Simulation summary

Q: What does PBEsol on r2SCAN+rVV10 geometries give for rutile TiO2 with 2 Al for Ti and 1 O vacancy in 8 formula units (lowest arrangement found, (110) film clamped to the lattice of IrO2, space group Cm, the ideal rutile cell's axes a ≤ b) (remark: not checked against measurements)?
A: The a-axis Born effective charge averaged over the O atoms is -2.58 e, the average Born effective charge of O along the b axis is -2.58 e and the site-averaged BEC of O along c is -2.75 e.

Task: estimate the LC-ωPBE-D3(BJ)/SMD//B3LYP-D4 result for the aqueous reaction SiH2F(GeH3) + H2O → SiH2F(OH) + GeH4 (undissociated molecules at 1 mol/L in pure water, no explicit solvent) (remark: checked against only a few measurements).
Answer: reaction free energy at 25 °C -95.5 kJ/mol

Task: estimate the r2SCAN+rVV10//rev-vdW-DF2 result for the reaction Ta(NH2)I2* → TaI2* + NH2* on N-terminated ε-TaN(10-11) (remark: the same calculation in rev-vdW-DF2 missed its lab check).
Answer: E_TS − E_IS, with the adsorbed reactant as initial state 0.70 eV

Q: What does rev-vdW-DF2 give for B2 on Al/Sc-terminated Al3Sc(111) (remark: the surface itself rearranges; an adsorbed atom has sunk below the surface)?
A: The nearest-neighbour B_ads–Al_surf distance is 2.19 Å, the nearest-neighbour B_ads–Sc_surf distance is 2.51 Å and the B–B bond length in the adsorbate is 1.68 Å.

Task: estimate the r2SCAN meta-GGA result for the layered hexagonal polymorph of AlN (kept unbuckled) with calcium on 18.8% of the metal sites and 6.25% of the nitrogen sites vacant for charge balance (cell and ions relaxed to zero stress, single Al39Ca9N45 SQS cell) (remark: not checked against measurements).
Answer: ΔE relative to wurtzite 185.3 meV per formula unit

Q: What does r2SCAN meta-GGA give for interstitial H in 3C-SiC [F-43m] (3C polytype, charge +1, Cs symmetry, local vibrational mode: the highest of 2, mainly a stretch of C-H)?
A: The kinetic energy distribution (KED) fraction for the H atom in the defect is 0.92, the squared amplitude of the normalized mass-weighted eigenvector on a C atom 1.11 Å from the defect H is 0.08 and the tilt of the defect H atom's oscillation direction away from ⟨111⟩ is 12 deg.

Q: What does r2SCAN meta-GGA give for an O atom (bonded to 4 In at 2.14 to 2.63 Å) in amorphous multicomponent oxide with In, Ga and Zn cations in a mole ratio of 4:1:1 (no defects, quench #2) (remark: such values missed their lab check; a learned potential made the glass)?
A: The ¹⁷O NMR quadrupolar coupling parameter C_Q is -1.57 MHz and the η_Q is 0.42.

Task: estimate the r2SCAN+rVV10 with HSE06 band edges result for the Br_{Se} defect in α-GeSe (remark: this method missed its lab check).
Answer: maximum stable charge state 1 e and q_min (lowest stable charge state) -1 e

Q: What does a mean-field microkinetic model on optB88-vdW//rev-vdW-DF2 (worse than guessing on published processes) give for thermal ALD of CoSi2 on Si-terminated CoSi2(111) from CoCp(CO)2, then SiH3Cl (doses: 10 Pa for 2 s then 100 Pa for 10 s, with 5 s purges) (remark: this model missed its lab check; growth from the precursor alone may be false; the model has no sink for the precursor's carbon, so any that stays limits growth; some by-products' volatility is assumed; no growth of CoSi2, with solid C favoured; that may be false, as this functional puts deposition too far uphill; a gap in growth may be false, as a full layer can jam in the model)?
A: The net per-cycle Co growth at 300 °C is 0.00 atoms/nm² and the net per-cycle Si growth at 300 °C is 0.00 atoms/nm².

Q: What does scalar-relativistic Hartree-Fock give for an isolated pair of neutral Li and In atoms (lowest electronic state found, head-on collision, by centre-of-mass energy) (remark: not checked against measurements)?
A: The closest-approach distance at 1000 eV is 0.3303 Å and the closest-approach distance at 3000 eV is 0.1976 Å.

Task: estimate the RPBE//rev-vdW-DF2 result for the reaction SiF2CH3* → SiFCH3* + F* on W(110).
Answer: E_TS − E_IS, with the adsorbed reactant as initial state 0.54 eV

Task: estimate the ωB97M-V//r2SCAN+rVV10 result for an inhibitor layer of methanesulfonic acid (bound by MeSO3H + OH* → CH3SO3* + H2O) on methylated a-SiO2 (SiOCH model) with 2.8 Si-CH3 and 1.4 OH per nm² (1.45 nm² periodic slab model) (remark: r2SCAN+rVV10 missed its lab check on layers' densities and losses; another form might fill its gaps; one patch of a glass that a learned potential made; the slab may have a lower form).
Answer: reaction energy per molecule for raising the grafting density from 0 to 0.7 nm⁻² -0.31 eV and reaction energy per molecule for raising the grafting density from 0.7 to 1.4 nm⁻² 0.84 eV

Q: What does r2SCAN+rVV10 give for single nickel adatom on suspended monolayer MoS2 (1H polytype) without defects (at the first-order saddle point of the penetration path)?
A: The d_⊥ from the sheet mid-plane is 0.00 Å, the net Bader charge of Ni is 0.22 e, the m_Hirshfeld(Ni) is 0.00 Bohr magnetons, the total magnetisation is 0 Bohr magnetons, the nearest-neighbour Ni–Mo distance is 2.19 Å and the nearest-neighbour Ni–S distance is 2.40 Å.

Task: estimate the B3LYP-D4/C-PCM with no outer waters result for the [Ni(C6H15NO3)(H2O)2]²⁺ complex in water (octahedral, triplet, ligand bound by 3 alcohol OH and 1 amine N, protonated at coordinated alcohol O ×3; ligand, in any protonation state: triethanolamine).
Answer: maximum harmonic vibrational wavenumber 3829 1/cm

Q: What does HISS give for F_O in amorphous In-Ga-Zn-O (In:Ga:Zn = 3:1:2) (O site, originally CN = 4 with r(O–In) = 2.10, 2.18, 2.21, 2.27 Å) (remark: a learned potential made the glass; not checked against measurements; one site in one model)?
A: The energy change on filling the oxygen vacancy from ½F2 (charge 0 before and +1 after, Fermi level at the conduction band edge, negative if favourable) is -4.98 eV and the energy change on filling the oxygen vacancy from ½F2 (charge +2 before and +1 after, Fermi level at the conduction band edge, negative if favourable) is -5.27 eV.

Q: What does transition-state theory with Eckart tunneling on PBE0-D3(BJ)//ωB97X-D3(BJ) give for the gas-phase reaction HfCpCl3 + cyclo[OSiH2OSiH2OSiH2OSiH2] → Hf(OSiH2OSiH2OSiH2OSiH2(cyclo[CHCHCHCHCH]))Cl3 (second reactant: a molecular model of a siloxane ring of four Si; surface modeled: silica) (remark: not checked against measurements; another of the model's groups binds in the highest saddle, which may lie too low)?
A: The log10 rate constant (cm3 molecule-1 s-1, 100 °C, high-P limit) is -41.0, the log10 rate constant (cm3 molecule-1 s-1, 200 °C, high-P limit) is -36.0, the log10 rate constant (cm3 molecule-1 s-1, 300 °C, high-P limit) is -32.6 and the log10 rate constant (cm3 molecule-1 s-1, 400 °C, high-P limit) is -30.3.

Task: estimate the HSE06 hybrid DFT result for the Gd_{Ti} defect in rutile (TiO2).
Answer: minimum Gd–O interatomic distance in charge state +1 2.15 Å, Gd displacement from the ideal lattice site, charge state +1 0.56 Å, minimum Gd–O interatomic distance in charge state -1 2.15 Å and Gd displacement from the ideal lattice site, charge state -1 0.28 Å

Q: What does r2SCAN+rVV10 give for one HF molecule in porous OSG low-k dielectric (SiCOH) with Si:CH3 = 3:2 (represented by Si27C18O45H54) (most favorable site in one cell, center to nearest glass atom 2.24 Å before insertion, shortest contact after insertion 1.64 Å for H–O, no thermal motion) (remark: the glass is a bond-switching model)?
A: The q_Bader(molecule) is -0.05 e, the molecular bond distance d_mol is 0.958 Å, the maximum displacement magnitude among the glass matrix atoms is 0.18 Å and the glass strain energy is 0.05 eV.

Task: estimate the ωB97M-V/SMD//B3LYP-D4 result for the splitting of the Ge-Ge bond by aqueous F⁻ in the GeH(GeH3)2-GeH3 cluster representing germanium (3 additional explicit water molecules, 1 M etchant, direct pathway without adduct formation) (remark: this method missed its lab check).
Answer: complexation free energy at 25 °C (reactant complex minus separated reactants) 34.9 kJ/mol, G(TS1) − G(separated reactants) for Ge-F formation and Ge-Ge cleavage at 25 °C 140.7 kJ/mol, free energy at 25 °C of the bond-cleaved intermediate with a new group on the centre, relative to the isolated reactants 136.6 kJ/mol, ΔG(TS2, Ge–O formation + H transfer) vs. separated reactants at 25 °C 159.7 kJ/mol and ΔG_PC relative to isolated reactants (T = 25 °C) 72.1 kJ/mol

Q: What does r2SCAN+rVV10//rev-vdW-DF2 give for decomposition of surface-bound CH3OH to CH2OH* and H* on Ru/Si-terminated CsCl-type RuSi (110) (remark: the same calculation in rev-vdW-DF2 missed its lab check)?
A: The E_TS − E_IS, with the adsorbed reactant as initial state is 1.23 eV and the TS energy vs. gas-phase reactant is 0.52 eV.

Q: What does harmonic transition-state theory on r2SCAN+rVV10//rev-vdW-DF2 give for HF_ads → F_ads + H_ads on TaSi2(10-12), Si-terminated (remark: the same calculation in rev-vdW-DF2 missed its lab check on barriers)?
A: The decadic logarithm of the forward rate coefficient in s⁻¹ at 200 °C is 11.1, the decadic logarithm of the forward rate coefficient in s⁻¹ at 300 °C is 11.1, the decadic logarithm of the forward rate coefficient in s⁻¹ at 400 °C is 11.1, the log₁₀(k_−1/s⁻¹), reverse step, per site with θ = 1 for each reacting adsorbate, T = 300 °C is -0.7 and the log10 of the reactive sticking coefficient at 300 °C is -0.9.

Task: estimate the a mean-field microkinetic model on r2SCAN+rVV10//rev-vdW-DF2 (worse than guessing on published processes) result for thermally driven ALD of NiSi2 on (111)-oriented, Si-terminated NiSi2 with the pulse sequence Ni(MeNC(Me)NMe)2 → SiH2I2 (doses: 10 Pa for 2 s then 100 Pa for 10 s, with 5 s purges, Me-amd: N,N'-dimethylacetamidinate) (remark: this model missed its lab check; growth from the precursor alone may be false; the precursor already loosens a ligand as it lands; the model has no sink for the precursor's carbon, so any that stays limits growth; saturation is unsure, as dense layers rebuild the surface; unlimited, CVD-like growth from an endless supply of gas, off the film's composition, with solid C favoured).
Answer: net per-cycle Ni growth at 400 °C 1.7 atoms/nm² and net per-cycle Si growth at 400 °C 0.019 atoms/nm²

Q: What does r2SCAN meta-GGA give for Sc-doped wurtzite AlN with Sc on 16.7% of cation sites ((0001) monodomain film, in-plane biaxial strain -1%, a single quasi-random Al40Sc8N48 configuration) (remark: not checked against measurements)?
A: The d33,f (clamped film, out-of-plane) is 5.28 pm/V.

Q: What does HISS give for amorphous indium zinc oxide (In:Zn = 1:5 in atomic ratio) with interstitial hydrogen (model 3 (150 atoms/cell)) (remark: a learned potential made the glass; not checked against measurements)?
A: The position of the (+1/-1) defect level below the bottom of the conduction band (energetically most favourable site for each charge, hydride centres only at -1) is -0.26 eV and the CTL (+1/-1) depth from the CBM, most stable site at each charge is -0.17 eV.